DFT results

## layered hexagonal AlN co-doped with 16.7 cat% Ca and 16.7 cat% Zr, held flat, in-plane lattice fixed to that of wurtzite (0001) at -1% biaxial strain, one Al₃₂Ca₈Zr₈N₄₈ special quasirandom structure
r2SCAN+rVV10 results
effective coordination of Al atoms: 3.4
average first-shell bond length of Al: 1.843 Å
effective coordination of Ca atoms: 4.4
average first-shell bond length of Ca: 2.217 Å
effective coordination of Zr atoms: 4.1
average first-shell bond length of Zr: 2.058 Å